Within r²SCAN+rVV10, ScSe (Cmcm) is found to have a density of states at the Fermi level of 0.43 per eV per atom. Within r²SCAN+rVV10 shifted to the HSE06 gap, C₁₅H₁₂N₂OS (P1̄) is found to have a refractive index for 589 nm light polarised at an angle of 41° to the b-axis of 1.73, an index of refraction at 589 nm along a principal axis tilted 47° from a of 2.01 and an index of refraction at 589 nm along a principal axis tilted 53° from a of 2.11. Within r²SCAN shifted to the HSE06 gap + SOC, Cs₄AtCl₃ (Cmmm) is found to have a n_a(589 nm) of 1.69, a refractive index for 589 nm light polarised parallel to the b-axis of 1.68 and a n_c(589 nm) of 1.68. Within r2SCAN meta-GGA, Na₃Tl(PO₄)₂ (C2/m) is found to have an electron occupation of the 2p subshell per oxygen atom of 5.1 and a barycentre of the filled part of the O 2p band referenced to the valence band edge E_v of -2.64 eV. Within HSE06 hybrid DFT, C₃H₅N₂O₄PZn (P2₁/c) is found to have a calculated smallest direct band-gap energy E_g,dir of 6.13 eV and a calculated energy gap including spin-orbit interaction of 5.96 eV. Sr₂Pd₁₂Ge₇ (P6̄) was studied in r2SCAN meta-GGA, where its mean atomic volume equals 17.0 Å³ per atom. Within r2SCAN meta-GGA, Mg₃ZnAl (C2/m) is found to have an average QTAIM atomic volume of Mg of 8.6 Å3, an average QTAIM atomic volume of Zn of 33.6 Å3 and an average QTAIM atomic volume of Al of 40.0 Å3. C₁₂H₃₄Gd₂N₂O₂₆P₄ (P1̄) was studied in r²SCAN+rVV10, where its electron occupation of the 2p subshell per nitrogen atom equals 3.1, its barycentre of the filled part of the N 2p band referenced to the valence band edge E_v equals -6.46 eV, its electron occupation of the 1s subshell per hydrogen atom equals 0.5, its barycentre of the filled part of the H 1s band referenced to the valence band edge E_v equals -5.69 eV, its electron occupation of the 5d subshell per gadolinium atom equals 1.1 and its barycentre of the filled part of the Gd 5d band referenced to the valence band edge E_v equals -3.79 eV.